First-principles data

Zr3Si5C8 (P-4) | GGA-PBE | mean electron mass: 0.46 electron masses
trigonal Au$_{4}$Cu$_{2}$Pd$_{3}$In$_{3}$ (P3m1, no. 156) | DFT-LDA | density of states within about 0.4 eV of the Fermi level: 0.481 states/eV per atom
Ge2As2STe4 (R3m), +1% biaxial strain in the (0001) plane | rev-vdW-DF2 | energy relative to the unstrained cell: 1.467 meV/atom | mean in-plane stress, positive in tension: 0.896 GPa
rocksalt SnP (Fm-3m, no. 225), +1.5% [001] uniaxial strain | GGA-PBE | density of states within about 0.2 eV of the Fermi level: 0.327 states/eV per atom | mean Fermi velocity: 13.62 10⁵ m/s | energy relative to the unstrained cell: 1.923 meV/atom | uniaxial stress, positive in tension: 1.982 GPa
wurtzite SiGe (P6$_{3}$mc, no. 186), -0.8% isotropic strain within the (0001) plane | GGA-PBE | volume: 21.8 Å³ per atom
1T-TiTe$_{2}$ (P-3m1, no. 164) | GGA-PBEsol (remark: without LO-TO splitting) | top optical phonon: 277 cm⁻¹
trigonal K$_{2}$Ge$_{2}$PSb (P3m1, no. 156) | GGA-PBE | lowest optical phonon at the zone centre (negative if imaginary): 37.62 cm⁻¹
orthorhombic Zr$_{4}$HfSe$_{10}$ (Immm, no. 71) | r²SCAN | volume: 23.7 Å³ per atom